{"compound": "low-density non-crystalline InGaZnO₄ (mass density 5.24 g/cm³)", "system": "In atom (bonded to 5 O at 2.07 to 2.36 Å), no defects, quench #5", "method": "r²SCAN with semicore states", "remark": "such values missed their lab check, which had only other elements; a learned potential made the glass", "quadrupole coupling C_Q of ¹¹⁵In [MHz]": -176}